Ti₂STe₂Se, nanosheet
functional: HSEsol
remark: doubtful: it includes the strain energy of another functional's geometry
enthalpy of mixing from the two-dimensional end members Ti₂SSe₃ and Ti₂STe₃ of the same structure type: -10.43 meV/atom